First-principles data

HCO adsorbed on Ni/Si-terminated NiSi(010) (axes b < a < c); optB88-vdW//rev-vdW-DF2 (remark: the same calculation in rev-vdW-DF2 missed its lab check); formation energy referenced to gas-phase CH4, H2O and H2: 0.66 eV
H adatom on Ru(0001) precovered with 6.9 CH3 per nm², slab area 1.02 × 10⁻¹⁴ cm² per cell; r2SCAN+rVV10//rev-vdW-DF2 (remark: the same calculation in rev-vdW-DF2 missed its lab check on clean surfaces); formation energy E_f with respect to gaseous H2: -0.49 eV; ΔΔE_ads vs. clean surface (positive = weaker binding): 0.24 eV
vacant O site near the boundary between non-crystalline HfO2 and non-crystalline Al2O3, depth 5.2 Å in a-HfO2 from interface 2, site with 4 Hf bonds, Fermi level at the a-HfO2 valence-band maximum, referenced to O2 molecules; r²SCAN (remark: one site in one model; not checked against measurements); formation energy for a defect charge of +1: 3.71 eV; formation energy for a defect charge of 0: 6.71 eV; formation energy for a defect charge of -1: 10.74 eV
Mo(HF)(NH) adsorbed on the Mo/N-terminated (001) surface of β-Mo2N; rev-vdW-DF2 (remark: this method missed its lab check; some starts fell apart, so it may be short-lived); E_form using solid Mo and HF, NH3 and H2 gases as references: 0.38 eV
NH2 on Si-terminated RhSi(011) (MnP prototype, axes b < a < c); rev-vdW-DF2 (remark: this method missed its lab check); energy of formation from NH3(g) and H2(g): -0.89 eV
CH3CNHC on Rh(111); RPBE//rev-vdW-DF2 (remark: the same calculation in rev-vdW-DF2 missed its lab check); formation energy referenced to gas-phase CH4, NH3 and H2: 4.50 eV
interstitial N2 molecule in a-InGaZnO of composition In:Ga:Zn = 2:1:1, adjacent to a void, where the 0 charge state is an intact N2 molecule with one N coordinated to no cation and the other to Zn at 2.43 Å, E_F at the conduction band edge, with respect to gaseous N2; HSE06 (remark: a learned potential made the glass; not checked against measurements; without dispersion; one site in one model); energy of formation for charge state 0: 0.54 eV
SiCH3 on Si-terminated CoSi2(111) with 16.1 preadsorbed Si atoms per nm², slab area 1.12 × 10⁻¹⁴ cm² per cell; rev-vdW-DF2 (remark: this method missed its lab check on clean surfaces); formation energy referenced to gas-phase CH4, SiH4 and H2: 0.26 eV; ΔΔE_ads vs. clean surface (positive = weaker binding): 0.80 eV